According to r2SCAN, one Ga interstitial in porous carbon-doped oxide (SiCOH) with a methyl-to-Si ratio of 2/3 (q = +1, cell-to-cell mean) (remark: the glass is a bond-switching model) has a Bader charge of Ga (at the start of migration) of 0.83 e, a net spin moment (at the start of migration) of 0 μB, a distance from Ga to its nearest atom (at the start of migration) of 2.30 Å and a strain energy of the glass (at the start of migration) of 0.53 eV.

At the r2SCAN level, H interstitial in amorphous In-Ga-Zn-O (In:Ga:Zn = 2:1:1) (charge state -1, H bonded to Zn (1.67 Å) and In (1.96 Å), closest O 2.43 Å away from H) (remark: a learned potential made the glass; this method's wavenumbers just missed their lab check) shows a highest harmonic wavenumber of H of 1450 cm-1 and a Bader charge of H of -0.44 e.

According to r2SCAN+rVV10, a full inhibitor layer of acetylacetone (enol) (bound by Hacac → C5H7O2* + H*) on bare C54-TiSi2(001) (1.57 nm² cell, 2.6 molecules per nm²) (remark: the slab has a lower form) has a mean length of the O-Ti bonds to the surface of 1.98 Å, a mean length of the C-Si bonds to the surface of 2.05 Å, a mean length of the O-Si bonds to the surface of 1.78 Å, a mean Bader charge of a molecule's largest adsorbed fragment of -1.13 e and a change in the cell's dipole moment from the uninhibited surface (positive if its positive end points outward) of 0.87 e Å.

According to HSE06 on r2SCAN geometries, an O atom (bonded to 2 In and 1 Zn; 3.55 Å from the defect) at an O vacancy holding one H (charge -1; as H on metal; the missing O was bonded to 3 In and 1 Ga; nearest metals Ga at 1.6 Å, In at 2.2 Å, In at 2.4 Å, In at 2.5 Å and Ga at 3.4 Å) in amorphous oxide with a metal composition of In:Ga:Zn = 2:1:2 (remark: such values missed their lab check; a learned potential made the glass; the structure isn't a minimum in HSE06; it may ionize in a larger cell; metals trap two of the electrons, and in HSE06 such forms are almost never as stable as charge +1) has a quadrupole coupling C_Q of ¹⁷O of 5.44 MHz.

According to r2SCAN-D4//ωB97X-D3(BJ), the gas-phase dissociative electron attachment e⁻ + In(MeCp)Me2 → InMe2 + MeCp⁻ (remark: not checked against measurements) has a thermochemical threshold energy at 0 K of 0.83 eV.

According to B2GP-PLYP-D3(BJ)//ωB97X-D3(BJ), the electron-attachment-induced cleavage of vapor-phase CH₃CHFCH₃ into neutral CH₃CFCH₃ and the atomic hydrogen anion (parent molecule: 2-fluoropropane) (remark: not checked against measurements) has a thermochemical threshold energy at 0 K of 3.53 eV.

According to r2SCAN+rVV10, the band of the N-H stretch of hydrogen-bonded NH2 bonded to two Si (the higher in wavenumber of 2 such; one mode per cell) at the reacting site before the step N-MoF5* + N2H4 → N-MoF4(NHNH2)* + HF (earlier: MoF6 binds at N-H and loses F as HF; one surface proton had also moved) on (0001) surface of β-Si₃N₄ bearing 6.0 NH₂ and 6.0 NH per square nanometer (1.5 nm² per periodic cell) (remark: such values missed their lab check in r2SCAN+rVV10; rough for a hydrogen-bonded group) has an anharmonic wavenumber (Morse estimate) of 2767 cm-1.

At the r2SCAN level, an O vacancy with 2 N in place of 2 O beside it near the interface of amorphous SiO2 on amorphous InGaZnO4 (model 2) (0.4 Å into the amorphous SiO2 from interface 1) (remark: one site in one model; one charge is only metastable; the same calculation in HSE06 missed its lab check) shows a transition level above valence band of amorphous InGaZnO4 (-1/-2) of 1.96 eV.

At the r2SCAN+rVV10 + harmonic transition-state theory on rescaled r2SCAN geometries and vibrations level, diffusion of interstitial N in cubic iridium (Ir) (Fm-3m) (in 1 bar NH₃ + 1 bar H₂, dilute limit assumed, compound phases excluded) (remark: the same calculation in r2SCAN missed its lab check on diffusivities) shows a log10 of the permeability in atoms/(m s) (100 °C) of -55.2, a log10 of the permeability in atoms/(m s) (400 °C) of -19.9 and a log10 of the permeability in atoms/(m s) (800 °C) of -3.4.

At the DD-r2SCAN level, interstitial H in HfO2 (Pca21) (net spin 1 μB at charge 0 and 0 μB at charge -1, in a metastable form at charge 0) (remark: one charge is never the lowest (negative U); such values missed their lab check) shows a relaxation energy (charge 0, from the geometry of charge -1) of 1.93 eV, a Huang Rhys factor (charge 0, from the geometry of charge -1) of 66, an effective phonon energy (charge 0, along the 0/-1 configuration coordinate) of 26 meV, a relaxation energy (charge -1, from the geometry of charge 0) of 2.46 eV, a Huang Rhys factor (charge -1, from the geometry of charge 0) of 74 and an effective phonon energy (charge -1, along the 0/-1 configuration coordinate) of 31 meV.

At the r2SCAN+rVV10 level, HfCp(NMe2)3 adsorbed on hydroxylated hexagonal La2O3(0001), with 10.0 OH per nm² (not dissociated, surface concentration 0.83E14 cm-2) (remark: one of several forms of this termination; the surface is metastable, as it has a lower form) shows a shortest bond from adsorbate Hf to surface O of 2.33 Å, a shortest hydrogen bond (O-H···N, from the surface's H to the acceptor) of 1.86 Å, a largest change in Hf-N bond length on adsorption of 0.095 Å, a largest change in Hf-C bond length on adsorption of 0.082 Å and a largest change in C-N bond length on adsorption of -0.011 Å.

According to LDA on r2SCAN geometries, the I2 stacking fault on (0001) in hexagonal zinc(II) oxide (ZnO) (P6₃mc) (biaxially stretched by 2% in the plane) has a step in an electron's potential energy across the fault (going towards the cation face) of -0.245 eV.

According to optB88-vdW//r2SCAN+rVV10, the reaction Ru(EtCp)2 → C14H17Ru* + H* (by C-H scission, on the surface's metal atoms; Ru(EtCp)2 = bis(ethylcyclopentadienyl)ruthenium) at a full inhibitor layer of N,N-dimethylaniline (bound by PhNMe2 → C8H10N* + ½ H2; 2.2 per nm²) on bare TiN(100) (1.78 nm² cell) (remark: not checked against measurements) has a reaction energy (from the separated reactants to the adsorbed products) of 1.49 eV.

According to rev-vdW-DF2, pentane-2,4-dionate on the Rh(111) surface (1.01 nm² cell, acac: acetylacetonate) (remark: not checked against measurements) has a mean formation energy per adsorbate (1.0 per nm², against CH4(g), H2O(g) and H2(g)) of 4.12 eV, a mean formation energy per adsorbate (2.0 per nm², against CH4(g), H2O(g) and H2(g)) of 4.03 eV, a mean formation energy per adsorbate (3.0 per nm², against CH4(g), H2O(g) and H2(g)) of 4.37 eV, a mean formation energy per adsorbate (4.0 per nm², against CH4(g), H2O(g) and H2(g)) of 4.81 eV and a mean formation energy per adsorbate (5.0 per nm², against CH4(g), H2O(g) and H2(g)) of 5.17 eV.

According to PBE0-D3(BJ)//ωB97X-D3(BJ), electron-impact ion-pair formation from gas-phase InH₂ giving InH⁺ and H⁻ (remark: not checked against measurements) has a thermochemical threshold energy at 0 K of 8.76 eV.

At the B3LYP-D4/C-PCM with no outer waters level, the triply charged cation [La(NH₂OH)(H₂O)₇]³⁺ in water (dodecahedral, singlet, ligand bound by 1 O on N, protonated at amine N; ligand, in any protonation state: hydroxylamine) shows a bond length from La to the ligand's O on N of 2.462 Å, a shortest bond length from La to water of 2.622 Å and a longest bond length from La to water of 2.693 Å.